GGA-PBE gives the Ni2Fe3 (001) surface in #12 (16.5 Å thin film) a net spin moment of 1.85 μB per atom.